Calculated properties

Task: estimate the LAK ΔSCF on r²SCAN geometries result for a Zn atom (with a share of the trapped electrons; neighbours O at 1.92 and 2.15 Å; nearest metal Zn at 2.45 Å; 2.73 Å from the defect) at interstitial H (charge -1; as a hydroxyl; nearest metals Ga at 2.4 Å, Zn at 2.6 Å, Zn at 2.7 Å, Zn at 2.8 Å and Zn at 2.8 Å) in amorphous ternary oxide containing gallium and zinc in a mole ratio of 1 to 5 (remark: not checked against measurements; a learned potential made the glass; metals trap two of the electrons, and in HSE06 such forms are almost never as stable as charge +1; includes a lasting rearrangement of the glass; without the cell's charged background, about 0.2 eV higher per unit of positive charge).
Answer: Zn 2p XPS binding energy shift vs. the mean over Zn atoms in the defect-free film 0.12 eV

Q: What does r²SCAN on r²SCAN+rVV10 geometries give for 2H-MoTe$_2$ (P63/mmc) with 6.25% of the Te atoms replaced by Sb (1.6×10²¹ cm⁻³) (non-SOC calculation, bulk layered phase, ordered array of charge-neutral dopants, undoped lattice constants from r2SCAN+rVV10) (remark: not checked against measurements; its carriers are neither clearly free nor bound; the valence band edge is ill-defined)?
A: The calculated mean height above the valence band edge of the impurity band in the forbidden gap is 0.05 eV, the calculated bottom of the impurity band in the band gap, measured from the valence band maximum is -0.18 eV, the calculated in-gap impurity band maximum above the valence band edge is 0.30 eV, the electron filling of the in-gap dopant band is 51 %, the proportion of the impurity-induced gap states residing on antimony is 13 % and the fraction of the in-gap impurity band localized on the nearest neighbors of Sb is 38 %.

Q: What does r2SCAN meta-GGA give for an O vacancy capturing one H in amorphous In-Sn-O (In:Sn = 5:1) (H attached to both Sn (1.79 Å) and In (1.82 Å), 2.42 Å from the closest O, charge state q = +1) (remark: a learned potential made the glass; this method's wavenumbers just missed their lab check)?
A: The maximum harmonic vibrational wavenumber of H is 1979 cm⁻¹ and the net Bader charge of H is -0.44 e.

Q: What does LAK on r²SCAN geometries give for an In atom (with a share of the trapped electrons; neighbours O at 2.13, 2.14 and 2.24 Å; nearest metal In at 2.78 Å; 1.3 Å from the defect) at an O vacancy with one H 2.3 Å away (charge -1; as H on metal; the missing O was bonded to 3 In; the metals nearest to the vacant site are In at 1.3 Å, In at 2.0 Å, In at 2.5 Å, In at 3.7 Å and In at 3.8 Å) in amorphous ternary oxide containing indium and gallium in a mole ratio of 3 to 1 (remark: such values missed their lab check, which had only other elements; a learned potential made the glass; the structure isn't a minimum in HSE06; it may ionize in a larger cell; metals trap two of the electrons, and in HSE06 such forms are almost never as stable as charge +1)?
A: The ¹¹⁵In nuclear quadrupole coupling constant (C_Q) is 271 MHz and the asymmetry parameter η of the electric field gradient tensor is 0.67.

Task: estimate the r2SCAN meta-GGA result for an O atom (bonded to 2 In and 1 Ga; 3.45 Å from the defect) at interstitial H (charge +1; as a hydroxyl; nearest metals Zn at 2.5 Å, Ga at 2.6 Å, In at 2.6 Å, In at 2.7 Å and In at 2.7 Å) in amorphous In-Ga-Zn oxide (In:Ga:Zn = 2:3:1) (remark: not checked against measurements; a learned potential made the glass; without the cell's charged background, about 0.2 eV higher per unit of positive charge; with the core hole its sign may differ).
Answer: ΔE$_B$(O 1s, initial state) with respect to the pristine-film O average 0.06 eV and initial-state ΔBE(O 1s) vs. the same atom without the defect 0.41 eV

Q: What does rev-vdW-DF2 give for Rh(acac)3 adsorbed on Rh(211) precovered with 10.1 H per nm² (1.78 nm² cell, acac: acetylacetonate) (remark: this method missed its lab check on clean surfaces)?
A: The ΔE$_{ads}$ (negative for stable adsorption) is -2.13 eV and the weakening of adsorption relative to the clean surface (positive if weaker) is 0.69 eV.

Q: What does r²SCAN+rVV10//rev-vdW-DF2 give for the reaction Al(CH3)BrCl* → Al(CH3)Br* + Cl* on Al-terminated D023-ZrAl3(110) (remark: the same calculation in rev-vdW-DF2 missed its lab check)?
A: The activation energy (E$_a$) relative to the adsorbed reactant state is 0.16 eV and the transition-state energy referenced to the vapor-phase reactant is -1.93 eV.

Task: estimate the r2SCAN meta-GGA result for tetragonal (P42/nmc) ZrO2 with Al on 3.12% of the cation sites and Cl on 1.56% of the anion sites (stress-free, one quasi-random Zr31AlO63Cl cell) (remark: not checked against measurements).
Answer: ε$_∞$ (mean) 5.02

Q: What does LAK on r²SCAN geometries give for an O atom (bonded to 3 Ga; 3.59 Å from the defect) (the higher in coupling of 2 such) at interstitial H (charge -1; as a hydroxyl; nearest metals Ga at 2.4 Å, Ga at 2.5 Å, Ga at 2.7 Å, Ga at 2.9 Å and Ga at 3.2 Å) in amorphous Ga2O3 (remark: such values missed their lab check; a learned potential made the glass; metals trap two of the electrons; includes a lasting rearrangement of the glass)?
A: The oxygen-17 quadrupolar coupling C_Q is 3.18 MHz.

Task: estimate the r2SCAN meta-GGA result for an O atom (bonded to 4 In; 3.94 Å from the defect) at interstitial H (charge -1; as a hydroxyl; nearest metals Zn at 2.4 Å, In at 2.6 Å, In at 2.6 Å, In at 2.7 Å and In at 2.9 Å) in amorphous ternary oxide containing indium and zinc in a mole ratio of 5 to 1 (remark: such values missed their lab check; a learned potential made the glass; metals trap two of the electrons, and in HSE06 such forms are almost never as stable as charge +1; includes a lasting rearrangement of the glass).
Answer: oxygen-17 quadrupolar coupling C_Q 1.97 MHz and asymmetry parameter η of the electric field gradient tensor 0.71

Task: estimate the PBEsol on r²SCAN geometries result for Au migration by the vacancy mechanism in PtAl2 (space group Fm-3m) (on Al's site, paired with a vacancy of Al) (remark: not checked against measurements; an upper bound; activation energies built on it missed their lab check).
Answer: migration energy for three-dimensional diffusion 0.83 eV and maximum saddle-point energy of the dopant-moving jumps, with the lowest dopant–vacancy pair as zero 0.68 eV

Task: estimate the r²SCAN with HSE06 band edges result for N replacing O (N$_\text{O}$) in Aurivillius-phase strontium bismuth tantalate (space group Cmc2$_1$) (Wyckoff position 8b, coordinated by 1 Ta at an average distance of 1.89 Å, chemical potentials referenced to the elemental phases (Δμ$_i$ = 0)) (remark: not checked against measurements).
Answer: E$_{form}$ (E$_F$ at midgap) 4.46 eV and equilibrium charge state for a mid-gap Fermi level 3 e

Q: What does PBEsol + Landauer transport give for Mn solute at the fcc Ir Σ3 (111)[1-10] STGB (coherent twin) (sitting substitutionally on Ir positions, solute excess counted as 5.21 solute atoms per nm²) (remark: the same calculation in r2SCAN missed its lab check on pure metals' clean boundaries; what a magnetic solute adds depends strongly on the functional; may not be converged)?
A: The spin-up areal resistance is 0.441 fΩ m² and the RA_↓ is 0.857 fΩ m².

Q: What does HSE06 hybrid DFT give for La on Zr's site next to Nb on Zr's site in monoclinic ZrO2 (space group P21/c) (charge +1, spin 1/2, about C1 symmetry, nucleus: Nb with 7 O at 1.87 to 2.30 Å, part of the defect, 4.65 Å from the atom with the most spin) (remark: not checked against measurements; a lower, rearranged state exists; the sign means little, as η is near 1)?
A: The ⁹³Nb quadrupole coupling constant e²Qq/h is -76.9 MHz and the η$_Q$ is 0.94.

Task: estimate the PBEsol on HSE06 geometries result for Sb replacing Y (Sb$_\text{Y}$) in cubic yttrium oxide (space group Ia-3) (charge -3, spin 1/2, on the Y site with 6 O at a mean 2.28 Å, about C2 symmetry, nucleus: Y with 6 O at 2.18 to 2.37 Å, 3.29 Å from the atom with the most spin, mean of 2 alike) (remark: this charge is never the stable one).
Answer: integrated spin magnetization in the atom's Voronoi volume 0.034 electrons

Task: estimate the RPBE ΔSCF on r²SCAN+rVV10 geometries result for a C atom (in C2H6N; bonded to 3 H and N; one of 2 alike) of the adsorbed product of the step SiH(NMe2)3 → SiH(NMe2)2* + NMe2* on clean TiN(100) slab (θ = 0.86 nm⁻²) (remark: its lab check passed, but had no case like this; the program warned about the relaxation's electronic state; the product may have lower forms; the hole is probably overscreened in this small cell).
Answer: C 1s core-level binding energy relative to E$_F$ (calibrated against one experimental peak) 285.97 eV

Task: estimate the r2SCAN meta-GGA result for Re on Ti's site in rutile TiO2 (space group P42/mnm) (net spin 0 μB at charge +3 and 1 μB at charge +2) (remark: depends on the cell's size; the host also self-traps holes; such energies were too low in their lab check).
Answer: photon energy of vertical emission on hole capture at charge +2, if radiative 0.50 eV

Task: estimate the r2SCAN meta-GGA result for cleavage on the (010) plane of TiSi2 (space group Cmcm) (C49 structure, axes a < c < b, cut between atomic planes 1.57 Å apart, with Si outermost on both sides).
Answer: traction at a rigid opening displacement of 1.05 Å 20.6 GPa, traction at a rigid opening displacement of 1.4 Å 11.7 GPa, traction at a rigid opening displacement of 1.9 Å 4.90 GPa, traction at a rigid opening displacement of 2.6 Å 1.69 GPa and traction at a rigid opening displacement of 3.6 Å 0.44 GPa

Task: estimate the HSE06 ΔSCF on r²SCAN geometries result for a Ga atom (with a share of the trapped electrons; neighbours O at 1.88, 1.89 and 1.92 Å; nearest metal Zn at 2.35 Å; 3.81 Å from the defect) at interstitial H (charge -1; as a hydroxyl; nearest metals Ga at 2.2 Å, Zn at 2.4 Å, Zn at 2.5 Å, Ga at 2.5 Å and Zn at 2.6 Å) in In-Ga-Zn oxide (amorphous, 1:2:1 metal atomic ratio) (remark: not checked against measurements; a learned potential made the glass; metals trap two of the electrons, and in HSE06 such forms are almost never as stable as charge +1; includes a lasting rearrangement of the glass; without the cell's charged background, about 0.2 eV higher per unit of positive charge).
Answer: Ga 2p XPS binding energy shift vs. the mean over Ga atoms in the defect-free film -1.23 eV

Task: estimate the G0W0@ωB97X-D3(BJ)//ωB97X-D3(BJ) result for gaseous EtC≡CEt (name: 3-hexyne) (remark: not checked against measurements).
Answer: binding energy of occupied level 8, counted from the highest, with levels of like energy grouped 20.5 eV, binding energy of occupied level 9, counted from the highest, with levels of like energy grouped 21.3 eV, binding energy of occupied level 10, counted from the highest, with levels of like energy grouped 22.9 eV and binding energy of occupied level 11, counted from the highest, with levels of like energy grouped 25.1 eV

Task: estimate the LAK with a full core hole on r²SCAN geometries result for an O atom (of a hydroxyl; neighbours Ga at 1.92 Å (which has 5 O), In at 2.10 Å (5 O); H at 0.971 Å; 0.97 Å from the defect) at interstitial H (charge +1; as a hydroxyl; nearest metals Ga at 2.4 Å, In at 2.6 Å, Ga at 3.1 Å, Ga at 3.2 Å and In at 3.2 Å) in amorphous ternary oxide containing indium and gallium in a mole ratio of 1 to 2 (remark: such values missed their lab check; a learned potential made the glass; includes a lasting rearrangement of the glass).
Answer: defect-induced shift of the same atom's O K-edge onset 2.96 eV and centre-of-gravity shift of the O K-edge absorption spectrum with respect to the same atom in the defect-free cell 1.18 eV

Q: What does LAK on r²SCAN geometries give for a Zn atom (bonded to 4 O; 3.56 Å from the defect) at an O vacancy (charge +2; the missing O was bonded to 1 In and 3 Zn; nearest metals Zn at 2.3 Å, In at 2.4 Å, Zn at 2.8 Å, Zn at 2.9 Å and Zn at 3.0 Å) in amorphous ternary oxide containing indium and zinc in a mole ratio of 1 to 2 (remark: such values missed their lab check; a learned potential made the glass; the sign means little, as η is near 1)?
A: The QCC C_Q for Zn-67 is 21.2 MHz.

Task: estimate the RPBE//r²SCAN+rVV10 result for the ligand transfer F* + TiCl4 → Cl* + TiFCl3, which hands Cl to a top Ca atom (originally bonded to 7 F) on CaF2(111) (1.52 nm² cell) (remark: r2SCAN+rVV10 missed its lab check on barriers; a higher saddle may lie on the way; a more strongly bound state lies off this path).
Answer: effective barrier including desorption, defined as the largest rise from any state to a later state 1.17 eV

Task: estimate the HSE06 on r²SCAN geometries result for a Zn atom (neighbours O at 1.95, 1.95 and 2.02 Å; H at 1.68 Å; nearest metal Zn at 3.02 Å; 1.68 Å from the defect) at an O vacancy holding two H (charge 0; as two H on metals; the missing O was bonded to 2 In and 2 Zn; nearest metals Zn at 1.9 Å, In at 2.2 Å, In at 2.5 Å, Zn at 2.7 Å and Zn at 3.6 Å) in amorphous In-Zn oxide (In:Zn = 1:5) (remark: such values missed their lab check; a learned potential made the glass; the sign means little, as η is near 1).
Answer: QCC C_Q for Zn-67 11.5 MHz and asymmetry parameter η of the electric field gradient tensor 0.97

Task: estimate the r²SCAN molecular dynamics result for one impact of a neutral 25 eV Xe atom on clean Si(100) (p(2×2), buckled dimers) (0° off normal, aimed 0.1 Å from the uppermost Si, initial line of flight 0.10 Å from top Si and 1.82 Å from Si at depth 1.4 Å, T$_{sub}$ = 0 K) (remark: one trajectory, not a mean).
Answer: shortest distance reached between the projectile and any silicon atom 2.06 Å and energy of the most energetic Si recoil in the target 9.44 eV

Task: estimate the transition-state theory on r²SCAN+rVV10 result for the reaction Si-H + NH3 → Si-NH2 + H2 of one molecule with one Si-H bond in amorphous hydrogenated silicon-rich nitride (SiN:H) with 13 atomic percent hydrogen (simulation cell Si$_{52}$N$_{56}$H$_{16}$) (attacked Si[1H, 2N, 1Si] on a typical 1.49 Å bond, leaving H[1Si]) (remark: not checked against measurements; the glass is a bond-switching model; may be several orders of magnitude too high; a higher saddle may lie on the way; no tunnelling or back reaction).
Answer: common logarithm of the rate constant in s⁻¹ at T = 25 °C, given a molecule neighboring the bond 6.4 and lg r at 25 °C (reaction frequency r per bond in s⁻¹, gas uptake equilibrated at 1 bar) -20.0

Q: What does rev-vdW-DF2//r²SCAN+rVV10 give for the removal of one surface atom as LaBr3(g) on initially bare hexagonal La2O3(0001), after replacing 1.7 O per nm² by 2 Br each (1.20 nm² cell) (remark: not checked against measurements; an upper bound)?
A: The lowest removal energy found among the sites, with any ligands supplied by the surface is 6.09 eV.

Q: What does HSE06 hybrid DFT give for the Nb-Si pair (Nb$_\text{Hf}$–Si$_\text{Hf}$) in monoclinic hafnium oxide (charge -1, spin 1, about C1 symmetry, nucleus: O with 1 Si at 1.86 Å, 2 Hf at 2.23 to 2.36 Å and 1 Nb at 2.24 Å, 2.24 Å from the atom with the most spin)?
A: The ¹⁷O isotropic hyperfine coupling constant is -1.06 MHz, the ¹⁷O anisotropic HFCC A$_{aniso}$ (A∥ = A$_{iso}$ + 2A_aniso) is 1.42 MHz, the ¹⁷O NQCC is -4.09 MHz, the η$_Q$ is 0.05, the integrated spin magnetization in the atom's Voronoi volume is 0.048 electrons and the PAW-sphere p spin population of the atom is -0.006 electrons.

Task: estimate the r2SCAN meta-GGA result for the Si-vacancy pair (Si$_\text{In}$–Vac$_\text{In}$) in indium phosphide (charge -1, C1 symmetry, local vibrational mode: the 5th highest of 7, mostly of atoms other than the defect's Si, in a phonon gap) (remark: its lab check passed, but had no case like this; a nearby empty level may soften the modes too much).
Answer: harmonic vibrational frequency shift on substituting ³⁰Si for the defect's ²⁸Si -0.6 cm⁻¹

Q: What does HSE06 on r²SCAN+rVV10 geometries give for Ca,Ta-codoped polar orthorhombic HfO$_2$ (Pca2₁) with 3.12% Ca and 6.25% Ta on the cation sites (unstressed, one Hf$_{29}$Ta$_2$CaO$_{64}$ SQS, uniform polarization inversion, polar → tetragonal → reversed polar) (remark: not checked against measurements)?
A: The ΔE$_{sw}$ (switching barrier) is 68.9 meV per formula unit.

Task: estimate the PBE0-D3(BJ) on r²SCAN+rVV10 geometries result for one N2 molecule in a-As$_2$Se$_3$ (lowest-energy site in one cell, centered 2.8 Å from the nearest atom of the pristine glass, shortest contact N–As 3.12 Å) (remark: not checked against measurements; a learned potential made the glass).
Answer: solution energy E$_{sol}$ (gas-phase reference, negative = bound) -0.19 eV

Q: What does r²SCAN + Boltzmann transport give for rock-salt NbC (space group Fm-3m) (remark: this method missed its lab check)?
A: The phonon-limited electrical resistivity at 295 K is 24.6 μΩ cm and the phonon-limited electrical resistivity at 373 K is 32.2 μΩ cm.